Relaxed structures from a DFT study of interstitial C near the interface of nitrided SiO2 on the polar faces of 4H-SiC

They can include metastable forms and reference structures, such as a clean host or a free molecule. Learned potentials proposed many of the starting structures, and made any amorphous part.

A periodic cell (C84H3N13O62Si122, charge +4), relaxed in r2SCAN:
284
Lattice="11.0972 0 0 -0.4268 11.089 0 -0.4669 -0.38 26.8402" pbc="T T T"
C 7.983 0.723 0.529
C 3.271 7.274 0.637
C 0.229 7.942 0.642
C 2.023 2.078 0.698
C 6.325 6.525 0.725
C 10.126 2.959 0.776
C 1.213 5.066 0.843
N 5.407 9.592 0.85
N 5.007 1.399 0.908
N 8.386 8.805 0.88
N 2.456 10.279 0.929
N 10.544 10.991 0.889
N 7.094 3.628 0.959
N 4.191 4.295 0.959
N 9.245 5.846 0.998
Si 7.109 10.041 1.218
Si 1.577 0.358 1.329
Si 9.719 1.163 1.275
Si 6.683 1.921 1.324
Si 3.752 2.601 1.332
Si 5.038 7.897 1.26
Si 2.003 8.607 1.313
Si 10.05 9.323 1.268
Si 4.147 10.793 1.333
Si 0.759 3.341 1.398
Si 8.775 4.149 1.406
Si 5.836 4.783 1.417
Si 2.94 5.504 1.405
Si -0.157 6.249 1.442
Si 8.057 7.101 1.387
C 1.581 0.398 3.23
C 9.686 1.152 3.193
C 6.713 1.877 3.225
C 3.715 2.608 3.24
C 4.994 7.786 3.169
C 2.006 8.509 3.199
C 10.133 9.25 3.19
C 7.132 10.043 3.165
C 4.149 10.755 3.228
C 0.745 3.353 3.275
C 8.833 4.107 3.283
C 5.857 4.843 3.288
C 2.885 5.575 3.275
C -0.117 6.303 3.297
C 7.977 7.072 3.266
Si 6.284 0.164 3.847
Si 6.705 8.318 3.839
Si 3.726 9.032 3.83
Si 0.727 9.764 3.835
Si 8.837 10.511 3.81
Si 3.292 0.892 3.858
Si 0.297 1.629 3.85
Si 8.407 2.375 3.865
Si 5.427 3.105 3.876
Si 2.454 3.839 3.888
Si 10.548 4.576 3.899
Si 7.557 5.34 3.902
Si 4.584 6.074 3.88
Si 1.596 6.794 3.872
Si 9.695 7.55 3.877
C 3.731 9.02 5.738
C 0.733 9.752 5.742
C 8.835 10.502 5.73
C 6.289 0.158 5.76
C 3.294 0.888 5.762
C 0.294 1.632 5.752
C 8.414 2.376 5.769
C 5.434 3.109 5.774
C 2.449 3.846 5.781
C 10.552 4.592 5.793
C 7.56 5.342 5.791
C 4.583 6.076 5.777
C 1.596 6.802 5.772
C 9.691 7.554 5.778
C 6.699 8.295 5.76
Si 1.575 0.401 6.331
Si 2.032 8.525 6.345
Si 9.685 1.136 6.362
Si 6.711 1.882 6.392
Si 3.733 2.615 6.382
Si 0.737 3.355 6.381
Si 8.836 4.107 6.389
Si 5.856 4.837 6.4
Si 2.882 5.569 6.386
Si -0.117 6.323 6.375
Si 7.983 7.06 6.399
Si 5.001 7.79 6.391
Si 10.114 9.283 6.354
Si 7.13 10.013 6.38
Si 4.157 10.749 6.352
C 1.563 0.406 8.229
C 9.678 1.133 8.254
C 6.711 1.883 8.295
C 3.735 2.612 8.274
C 0.732 3.358 8.279
C 8.838 4.122 8.278
C 5.856 4.833 8.301
C 2.883 5.566 8.285
C -0.111 6.345 8.297
C 7.994 7.059 8.312
C 4.998 7.78 8.304
C 2.043 8.541 8.256
C 10.112 9.301 8.273
C 7.127 10.007 8.29
C 4.166 10.749 8.271
Si 0.317 8.088 8.785
Si 2.439 10.302 8.754
Si -0.135 -0.06 8.897
Si 7.979 0.645 8.917
Si 5.007 1.384 8.916
Si 2.034 2.11 8.856
Si 10.088 2.862 8.852
Si 7.141 3.611 8.925
Si 4.161 4.325 8.929
Si 1.176 5.102 8.875
Si 9.289 5.833 8.929
Si 6.285 6.55 8.938
Si 3.299 7.272 8.926
Si 8.411 8.787 8.917
Si 5.423 9.494 8.921
C 2.047 2.097 10.731
C 10.073 2.858 10.711
C 0.463 8.475 10.711
C 2.375 10.368 10.726
C -0.157 -0.015 10.829
C 7.964 0.636 10.823
C 4.987 1.337 10.822
C 7.155 3.603 10.829
C 4.193 4.264 10.848
C 1.199 5.076 10.758
C 6.305 6.536 10.844
C 8.423 8.787 10.825
C 5.388 9.457 10.834
C 9.339 5.851 10.86
C 3.339 7.133 10.863
C 1.548 9.303 10.894
Si 0.71 3.313 11.169
Si 9.654 1.187 11.446
Si 6.692 1.873 11.448
Si 1.479 0.529 11.544
Si 3.723 2.566 11.47
Si 8.867 4.065 11.465
Si 5.889 4.81 11.495
Si 2.908 5.401 11.51
Si 8.007 7.058 11.465
Si 5.017 7.721 11.521
Si 10.037 9.413 11.513
Si 7.102 10.007 11.463
Si 4.167 10.718 11.474
Si -0.086 6.055 11.658
Si 1.969 7.8 11.838
C 0.715 3.297 12.898
C 9.701 1.156 13.343
C 6.662 1.864 13.311
C 7.996 7.044 13.319
C 7.091 9.991 13.343
C 4.1 10.667 13.348
C 3.68 2.577 13.371
C 8.889 4.028 13.379
C 5.905 4.809 13.403
C 4.968 7.694 13.434
C 10.107 9.292 13.39
C 1.581 0.38 13.486
C 2.825 5.455 13.459
C -0.129 6.199 13.544
C 1.953 8.37 13.53
Si 0.331 1.8 13.93
Si 2.207 3.678 13.918
Si 6.239 0.144 13.968
Si 3.326 0.863 14.024
Si 8.376 2.335 13.957
Si 5.414 3.108 14.021
Si -0.4 4.311 13.979
Si 7.654 5.314 13.96
Si 9.653 7.567 14.006
Si 6.698 8.248 14.002
Si 3.7 8.941 13.99
Si 8.774 10.544 13.974
Si 4.567 5.929 14.094
Si 0.699 9.704 14.124
Si 1.571 6.624 14.261
C 0.734 3.234 15.232
H 6.706 8.256 15.48
O 3.62 0.943 15.634
O 8.364 2.167 15.584
O 7.956 5.441 15.559
O 3.483 8.925 15.599
O 8.529 10.722 15.593
N 6.274 0.39 15.696
O 4.557 5.665 15.716
N 9.495 7.767 15.698
N 5.357 3.088 15.765
N 0.731 9.392 15.847
N 1.658 6.74 15.978
Si 7.895 0.732 16.236
Si 5.033 1.45 16.327
H 0.723 3.197 16.32
Si 2.137 8.417 16.376
Si 8.978 6.305 16.481
O 10.357 5.428 16.716
Si 5.013 4.484 16.779
Si 10.458 8.764 16.754
Si 0.594 6.222 17.275
O 6.132 5.165 17.731
O 7.874 0.849 17.801
O 3.901 3.919 17.841
O 8.212 6.77 17.783
O 0.016 7.668 17.76
O 9.738 9.693 17.844
O 4.881 1.506 17.93
O 2.588 8.431 17.887
Si 6.863 6.346 18.572
O 1.149 5.626 18.673
O 5.94 7.669 18.713
O 0.289 0.631 18.828
Si 3.98 2.587 18.789
O 2.502 1.988 18.993
Si 10.003 10.472 19.246
Si 7.602 0.379 19.328
Si 2.467 8.855 19.439
O 6.014 10.332 19.364
O 2.082 10.422 19.429
Si 1.713 0.737 19.605
O 8.997 -0.236 19.811
Si 5.532 8.824 19.784
O 7.432 5.811 19.972
O 10.139 6.223 20.149
Si 0.677 6.364 20.088
O 1.423 7.823 20.139
O 3.946 8.756 20.057
O 7.404 1.742 20.163
O 4.633 2.827 20.23
O -0.385 9.793 20.57
Si 8.804 5.524 20.788
O 8.928 3.9 20.897
O 1.385 0.864 21.198
O 6.242 8.424 21.172
Si 7.92 2.715 21.368
O 1.203 5.61 21.419
Si 5.128 2.628 21.755
Si 0.195 10.657 21.843
O 6.549 3.385 21.938
O 5.409 1.076 22.154
O 7.562 10.444 22.168
O 8.589 6.161 22.251
O 8.664 1.839 22.516
Si 6.592 9.212 22.521
O 10.513 0.006 22.798
O 3.98 3.145 22.758
O 1.258 9.888 22.803
Si 8.965 0.324 23.002
Si 1.312 5.773 23.01
O 5.282 9.805 23.258
O 2.377 6.92 23.428
Si 5.258 0.239 23.526
Si 7.736 6.646 23.507
O 7.331 8.193 23.496
O 1.828 4.385 23.621
O 6.411 5.725 23.674
O -0.076 6.164 23.735
O 3.703 0.225 23.891
Si 3.196 3.664 24.052
Si 2.018 10.358 24.156
O 8.619 0.019 24.579
O 6.12 0.878 24.772
O 4.21 4.685 24.809
Si 5.304 5.863 24.818
O 8.644 6.573 24.837
O 4.593 7.325 24.753
Si 3 7.548 24.757
O 2.543 9.058 24.957
O 1.486 0.127 25.135
O 2.67 2.528 25.085
Si 10.128 6.06 25.064
O -0.053 2.178 25.191
O 8.255 2.393 25.34
Si 7.587 0.887 25.477
O 9.986 4.491 25.462
Si 1.422 1.66 25.65
Si 9.728 2.924 25.784
O 2.523 6.698 26.114
O -0.258 7.181 26.106
O 6.145 5.875 26.211
H 0.791 4.685 26.592

A periodic cell (C84H3N13O62Si122, charge +4), relaxed in r2SCAN:
284
Lattice="11.0972 0 0 -0.4268 11.089 0 -0.4669 -0.38 26.8402" pbc="T T T"
C 7.972 0.708 0.523
C 3.258 7.254 0.634
C 0.22 7.921 0.633
C 2.013 2.058 0.702
C 6.311 6.504 0.72
C 10.118 2.945 0.772
C 1.206 5.04 0.84
N 5.389 9.574 0.846
N 4.994 1.378 0.917
N 8.373 8.788 0.873
N 2.442 10.259 0.933
N 10.533 10.972 0.886
N 7.08 3.608 0.962
N 4.176 4.273 0.965
N 9.232 5.824 0.992
Si 7.091 10.025 1.203
Si 1.566 0.339 1.329
Si 9.71 1.151 1.263
Si 6.671 1.902 1.326
Si 3.74 2.58 1.34
Si 5.02 7.879 1.258
Si 1.992 8.587 1.314
Si 10.038 9.305 1.255
Si 4.131 10.773 1.339
Si 0.75 3.319 1.402
Si 8.763 4.128 1.403
Si 5.821 4.763 1.417
Si 2.928 5.484 1.409
Si -0.166 6.221 1.426
Si 8.039 7.08 1.37
C 7.104 10.026 3.147
C 1.57 0.378 3.234
C 9.678 1.144 3.179
C 6.702 1.857 3.231
C 7.952 7.047 3.248
C 4.975 7.769 3.173
C 1.992 8.487 3.203
C 10.117 9.229 3.192
C 4.13 10.733 3.237
C 3.703 2.587 3.25
C 0.736 3.329 3.282
C 8.822 4.086 3.284
C 5.84 4.822 3.289
C 2.871 5.556 3.281
C -0.121 6.272 3.281
Si 9.674 7.498 3.825
Si 6.687 8.301 3.828
Si 0.727 9.748 3.83
Si 8.8 10.515 3.761
Si 6.26 0.148 3.855
Si 3.278 0.872 3.877
Si 0.289 1.606 3.862
Si 8.395 2.355 3.871
Si 5.414 3.084 3.884
Si 2.444 3.821 3.9
Si 10.538 4.551 3.904
Si 7.539 5.314 3.897
Si 4.571 6.055 3.887
Si 1.584 6.775 3.883
Si 3.707 9.015 3.852
C 9.661 7.478 5.72
C 8.781 10.515 5.672
C 6.255 0.141 5.766
C 3.275 0.867 5.782
C 0.293 1.605 5.768
C 8.411 2.348 5.78
C 5.426 3.085 5.781
C 2.444 3.83 5.792
C 10.546 4.569 5.797
C 7.543 5.308 5.785
C 4.574 6.059 5.783
C 1.583 6.786 5.786
C 6.683 8.279 5.751
C 3.698 9.003 5.767
C 0.707 9.728 5.759
Si 10.042 9.239 6.058
Si 1.57 0.379 6.384
Si 9.691 1.116 6.376
Si 6.703 1.858 6.409
Si 3.725 2.597 6.402
Si 0.736 3.335 6.398
Si 8.83 4.082 6.397
Si 5.842 4.811 6.408
Si 2.876 5.555 6.407
Si -0.12 6.297 6.394
Si 7.948 7.023 6.38
Si 4.984 7.776 6.405
Si 2.003 8.497 6.41
Si 7.089 10.001 6.37
Si 4.127 10.73 6.404
C 9.65 9.136 7.892
C 1.632 0.397 8.282
C 9.706 1.09 8.282
C 6.72 1.861 8.307
C 3.754 2.609 8.289
C 0.741 3.335 8.29
C 8.834 4.096 8.278
C 5.848 4.806 8.304
C 2.886 5.558 8.297
C -0.122 6.324 8.294
C 7.955 6.995 8.293
C 5.011 7.774 8.306
C 2.072 8.507 8.325
C 7.071 10.019 8.285
C 4.135 10.738 8.31
C -0.492 9.388 8.685
Si 2.074 2.118 8.905
Si 10.094 2.857 8.878
Si 7.138 3.591 8.946
Si 1.18 5.076 8.902
Si 7.988 0.634 8.959
Si 5.012 1.371 8.953
Si 4.155 4.323 8.96
Si 9.278 5.8 8.957
Si 6.25 6.509 8.956
Si 3.339 7.257 8.972
Si 8.148 8.697 8.977
Si 5.379 9.501 8.961
Si 2.457 10.246 8.985
Si -0.005 0.139 9.085
Si 0.522 7.868 9.107
C 10.094 2.842 10.73
C 5.003 1.37 10.847
C 2.062 2.075 10.77
C 7.149 3.601 10.84
C 1.176 5.107 10.766
C 6.287 6.545 10.848
C 8.423 8.783 10.82
C -0.088 -0.053 10.925
C 8 0.638 10.851
C 4.16 4.332 10.867
C 9.287 5.805 10.853
C 3.3 7.27 10.879
C 0.318 7.991 10.946
C 5.42 9.488 10.858
C 2.431 10.234 10.892
Si 0.736 3.341 11.186
Si 9.699 1.175 11.503
Si 6.705 1.884 11.474
Si 3.721 2.611 11.497
Si 8.868 4.07 11.471
Si 5.873 4.823 11.508
Si 2.858 5.539 11.522
Si 7.998 7.04 11.469
Si 5.001 7.753 11.529
Si 10.133 9.287 11.511
Si 7.119 10.014 11.491
Si 4.153 10.737 11.501
Si 1.626 0.415 11.578
Si -0.111 6.248 11.558
Si 2.028 8.501 11.552
C 0.751 3.32 12.909
C 6.699 1.89 13.334
C 8.014 7.065 13.319
C 9.735 1.179 13.38
C 3.707 2.616 13.395
C 8.919 4.05 13.383
C 5.922 4.834 13.411
C 2.841 5.502 13.45
C 4.987 7.725 13.44
C 1.993 8.485 13.412
C 10.125 9.315 13.402
C 7.124 10.01 13.364
C 4.155 10.717 13.381
C 1.613 0.42 13.534
C -0.111 6.24 13.485
Si 2.222 3.74 13.937
Si 6.268 0.171 13.997
Si 0.367 1.844 13.954
Si 8.409 2.369 13.983
Si 5.435 3.137 14.042
Si -0.364 4.382 13.967
Si 7.673 5.339 13.962
Si 9.686 7.591 14.004
Si 6.713 8.269 14.015
Si 3.703 8.992 13.983
Si 8.81 10.56 13.992
Si 3.352 0.897 14.063
Si 4.564 5.968 14.1
Si 1.582 6.738 14.139
Si 0.731 9.744 14.124
C 0.749 3.301 15.238
H 6.726 8.262 15.492
O 8.401 2.198 15.61
O 7.966 5.464 15.562
O 3.505 8.955 15.595
O 8.563 10.745 15.613
N 6.317 0.42 15.724
O 3.658 0.979 15.671
O 4.56 5.68 15.721
N 9.506 7.79 15.697
N 5.395 3.114 15.783
N 0.748 9.424 15.848
N 1.658 6.803 15.893
Si 7.937 0.759 16.256
H 0.736 3.274 16.326
Si 5.076 1.476 16.351
Si 2.155 8.446 16.355
Si 9 6.326 16.474
O 10.381 5.451 16.684
Si -0.62 8.786 16.747
Si 5.026 4.506 16.785
Si 0.626 6.252 17.214
O 6.146 5.187 17.734
O 0.041 7.683 17.742
O 7.92 0.872 17.822
O 3.917 3.936 17.85
O 8.244 6.776 17.789
O 2.611 8.42 17.869
O 9.758 9.702 17.852
O 4.926 1.535 17.955
O 1.176 5.646 18.62
Si 6.889 6.361 18.568
O 5.972 7.687 18.708
O 0.304 0.645 18.845
Si 4.003 2.606 18.799
O 2.532 1.99 19.007
Si 7.629 0.39 19.338
Si 10.021 10.478 19.251
Si 2.487 8.854 19.415
O 6.037 10.346 19.368
O 2.094 10.419 19.407
Si 1.737 0.737 19.606
O 9.019 -0.232 19.83
Si 5.551 8.837 19.776
O 7.45 5.815 19.969
Si 0.701 6.364 20.046
O 3.965 8.766 20.043
O 10.163 6.213 20.133
O 1.446 7.823 20.122
O 7.42 1.746 20.182
O 4.651 2.857 20.243
O -0.365 9.789 20.571
Si 8.825 5.529 20.779
O 8.943 3.906 20.912
O 1.42 0.849 21.205
O 6.255 8.43 21.169
Si 7.939 2.719 21.383
O 1.225 5.611 21.388
Si 5.144 2.627 21.761
Si 0.213 10.649 21.842
O 6.567 3.377 21.966
O 5.41 1.068 22.146
O 8.6 6.175 22.24
O 7.569 10.449 22.181
O 8.688 1.843 22.53
Si 6.599 9.214 22.52
O 10.531 0.001 22.799
O 3.997 3.128 22.773
O 1.265 9.872 22.81
Si 8.983 0.324 23.006
Si 1.322 5.766 22.979
O 5.284 9.799 23.256
O 2.382 6.91 23.423
Si 5.259 0.232 23.518
Si 7.74 6.647 23.494
O 7.332 8.193 23.5
O 1.835 4.376 23.594
O 6.412 5.727 23.669
O -0.066 6.15 23.716
O 3.706 0.216 23.897
Si 3.195 3.657 24.049
Si 2.024 10.347 24.159
O 8.636 0.023 24.586
O 6.122 0.872 24.765
O 4.204 4.683 24.811
Si 5.303 5.856 24.811
O 8.65 6.561 24.825
O 4.589 7.316 24.767
Si 2.996 7.537 24.756
Si 10.135 6.048 25.041
O 2.543 9.046 24.966
O 1.491 0.117 25.14
O 2.659 2.531 25.09
O -0.059 2.164 25.192
O 8.246 2.394 25.343
Si 7.586 0.883 25.469
O 9.992 4.483 25.457
Si 1.419 1.649 25.649
Si 9.725 2.917 25.778
O 2.51 6.683 26.113
O -0.258 7.169 26.096
O 6.141 5.859 26.208
H 0.792 4.649 26.589

A periodic cell (C84H3N13O62Si122), relaxed in r2SCAN:
284
Lattice="11.0972 0 0 -0.4268 11.089 0 -0.4669 -0.38 26.8402" pbc="T T T"
C 7.995 0.723 0.538
C 2.038 2.08 0.704
C 6.354 6.532 0.74
C 3.299 7.306 0.681
C 0.221 7.969 0.673
C 10.142 2.961 0.786
N 5.416 9.586 0.847
N 5.019 1.402 0.909
C 1.229 5.077 0.851
N 8.386 8.806 0.871
N 2.461 10.272 0.926
N 10.554 10.993 0.884
N 7.109 3.629 0.962
N 4.208 4.304 0.961
N 9.264 5.843 0.991
Si 7.114 10.027 1.239
Si 1.588 0.346 1.348
Si 9.741 1.158 1.297
Si 6.693 1.925 1.343
Si 5.043 7.87 1.26
Si 2.007 8.572 1.315
Si 10.057 9.309 1.28
Si 4.152 10.782 1.342
Si 3.77 2.61 1.352
Si 0.776 3.352 1.416
Si 8.79 4.157 1.422
Si 5.856 4.796 1.427
Si 2.958 5.533 1.414
Si 8.062 7.095 1.388
Si -0.145 6.269 1.452
C 1.589 0.401 3.236
C 9.696 1.159 3.2
C 6.723 1.88 3.233
C 3.725 2.611 3.25
C 5.014 7.788 3.174
C 2.01 8.518 3.21
C 10.136 9.26 3.192
C 7.139 10.049 3.166
C 4.157 10.759 3.225
C 0.758 3.354 3.284
C 8.845 4.11 3.29
C 5.87 4.847 3.295
C 2.898 5.58 3.281
C -0.105 6.306 3.301
C 7.994 7.074 3.263
Si 6.717 8.316 3.843
Si 3.739 9.029 3.826
Si 0.735 9.761 3.85
Si 8.846 10.513 3.822
Si 6.29 0.163 3.861
Si 3.299 0.889 3.878
Si 0.312 1.627 3.878
Si 8.42 2.376 3.882
Si 5.438 3.109 3.892
Si 2.466 3.848 3.906
Si 10.561 4.581 3.914
Si 7.57 5.348 3.914
Si 4.596 6.081 3.894
Si 1.607 6.803 3.885
Si 9.703 7.556 3.886
C 3.759 9.03 5.716
C 0.741 9.756 5.745
C 8.839 10.513 5.722
C 6.291 0.163 5.761
C 3.3 0.89 5.776
C 0.311 1.63 5.775
C 8.425 2.377 5.779
C 5.441 3.111 5.783
C 2.458 3.852 5.793
C 10.563 4.59 5.795
C 7.57 5.343 5.799
C 4.593 6.08 5.786
C 1.608 6.808 5.77
C 9.702 7.555 5.77
C 6.719 8.3 5.755
Si 2.067 8.541 6.337
Si 1.589 0.386 6.388
Si 9.699 1.132 6.388
Si 6.72 1.881 6.406
Si 3.735 2.615 6.406
Si 0.747 3.359 6.414
Si 8.849 4.108 6.408
Si 5.863 4.841 6.416
Si 2.885 5.581 6.411
Si -0.109 6.326 6.39
Si 7.999 7.067 6.41
Si 5.02 7.803 6.396
Si 10.111 9.289 6.359
Si 7.139 10.022 6.386
Si 4.161 10.75 6.388
C 2.114 8.55 8.185
C 10.089 9.299 8.239
C 1.583 0.376 8.277
C 9.697 1.124 8.274
C 6.717 1.884 8.299
C 3.735 2.613 8.289
C 0.743 3.371 8.305
C 8.849 4.118 8.288
C 5.857 4.833 8.309
C 2.884 5.575 8.301
C -0.105 6.368 8.272
C 8.003 7.056 8.313
C 5.028 7.79 8.291
C 7.131 10.018 8.281
C 4.161 10.75 8.287
Si 0.381 8.156 8.72
Si -0.122 -0.108 8.933
Si 7.99 0.646 8.928
Si 5.008 1.381 8.928
Si 2.032 2.093 8.892
Si 10.103 2.854 8.875
Si 7.145 3.61 8.934
Si 4.15 4.334 8.949
Si 1.163 5.146 8.924
Si 9.308 5.838 8.947
Si 6.296 6.554 8.94
Si 3.325 7.29 8.926
Si 8.402 8.791 8.922
Si 5.428 9.511 8.931
Si 2.452 10.248 8.915
C 0.722 8.182 10.45
C 10.087 2.829 10.732
C 7.972 0.642 10.834
C 4.991 1.366 10.828
C 2.028 2.046 10.76
C 7.134 3.59 10.835
C 1.16 5.12 10.811
C 6.313 6.521 10.839
C 3.418 7.215 10.847
C 8.273 8.802 10.817
C 5.383 9.489 10.838
C 2.453 10.23 10.839
C -0.149 -0.138 10.854
C 4.148 4.307 10.862
C 9.273 5.775 10.867
Si 0.732 3.322 11.19
C -0.237 7.857 11.345
Si 6.689 1.873 11.447
Si 7.994 7.041 11.448
Si 2.199 8.451 11.441
Si 1.572 0.344 11.495
Si 9.692 1.139 11.453
Si 3.696 2.582 11.465
Si 8.852 4.036 11.459
Si 5.866 4.812 11.485
Si 2.869 5.528 11.507
Si 5.057 7.732 11.495
Si 7.049 10.025 11.46
Si 4.14 10.735 11.458
Si 9.867 9.335 11.57
Si -0.175 6.099 11.748
C 0.715 3.305 12.922
C 6.663 1.87 13.32
C 7.999 7.048 13.319
C 1.957 8.433 13.332
C 9.704 1.155 13.362
C 3.678 2.585 13.376
C 8.888 4.022 13.386
C 5.901 4.818 13.405
C 4.978 7.709 13.42
C 7.082 10.009 13.359
C 4.119 10.695 13.353
C 1.582 0.376 13.479
C 2.83 5.474 13.455
C 10.05 9.322 13.471
C -0.157 6.138 13.642
Si 0.354 1.786 13.918
Si 8.379 2.342 13.945
Si 2.208 3.697 13.917
Si 7.66 5.315 13.947
Si 3.678 8.958 13.921
Si 6.226 0.151 13.965
Si 3.315 0.862 14.007
Si 5.406 3.115 14
Si -0.391 4.297 14.028
Si 9.66 7.561 14.018
Si 6.695 8.258 13.99
Si 8.761 10.559 14.007
Si 4.557 5.952 14.069
Si 1.57 6.687 14.127
Si 0.702 9.711 14.052
C 0.741 3.192 15.25
H 6.713 8.252 15.471
O 3.48 8.926 15.543
O 3.6 0.955 15.637
O 8.347 2.197 15.588
O 7.957 5.444 15.564
O 8.495 10.747 15.634
N 6.257 0.41 15.71
O 4.569 5.692 15.714
N 9.482 7.771 15.723
N 5.341 3.1 15.764
N 0.737 9.397 15.805
N 1.661 6.782 15.903
Si 7.869 0.77 16.228
Si 5.011 1.462 16.306
H 0.744 3.134 16.338
Si 2.139 8.434 16.31
Si 8.988 6.304 16.472
Si 5.004 4.497 16.748
O 10.366 5.434 16.741
Si -0.616 8.769 16.717
Si 0.622 6.25 17.206
O 6.119 5.158 17.739
O 0.045 7.684 17.744
O 7.862 0.899 17.805
O 3.899 3.944 17.845
O 8.225 6.745 17.796
O 2.597 8.475 17.836
O 9.784 9.703 17.838
O 4.862 1.517 17.923
O 1.175 5.657 18.631
Si 6.867 6.334 18.555
O 5.954 7.667 18.714
O 0.285 0.666 18.847
Si 3.984 2.608 18.773
O 2.502 2.022 19.017
Si 10.015 10.483 19.23
Si 7.608 0.39 19.306
Si 2.468 8.876 19.382
O 6.022 10.338 19.354
O 2.082 10.447 19.419
Si 1.717 0.761 19.605
O 9.001 -0.237 19.787
Si 5.533 8.831 19.765
O 7.424 5.8 19.968
Si 0.685 6.386 20.037
O 3.944 8.774 20.018
O 10.143 6.22 20.121
O 1.427 7.851 20.101
O 7.41 1.735 20.174
O 4.649 2.831 20.22
O -0.38 9.816 20.57
Si 8.809 5.526 20.767
O 8.935 3.898 20.887
O 1.396 0.879 21.203
O 6.226 8.44 21.165
Si 7.926 2.716 21.367
O 1.199 5.66 21.395
Si 5.135 2.629 21.746
Si 0.204 10.671 21.845
O 6.556 3.391 21.932
O 5.435 1.082 22.151
O 8.589 6.16 22.227
O 7.587 10.438 22.157
O 8.668 1.841 22.515
Si 6.605 9.214 22.516
O 3.98 3.133 22.742
O 10.52 0.021 22.798
O 1.268 9.903 22.799
Si 8.967 0.326 23.011
Si 1.301 5.797 22.997
O 5.31 9.821 23.261
O 2.359 6.937 23.433
Si 5.279 0.252 23.534
Si 7.738 6.628 23.497
O 7.348 8.182 23.468
O 1.834 4.39 23.557
O 6.404 5.722 23.652
O -0.092 6.15 23.725
O 3.718 0.239 23.863
Si 3.19 3.674 24.033
Si 2.04 10.366 24.156
O 8.61 0.009 24.575
O 4.601 7.33 24.688
O 6.138 0.891 24.772
O 4.21 4.691 24.769
Si 5.306 5.872 24.818
O 8.64 6.544 24.815
Si 3.003 7.536 24.78
O 2.585 9.07 24.929
O 1.508 0.141 25.119
O 2.658 2.542 25.059
Si 10.134 6.065 25.087
O -0.046 2.169 25.195
O 8.279 2.379 25.337
O 9.995 4.481 25.444
Si 7.6 0.882 25.51
Si 1.431 1.665 25.67
Si 9.744 2.924 25.808
O 2.537 6.708 26.105
O -0.275 7.162 26.105
O 6.146 5.869 26.192
H 0.807 4.7 26.601
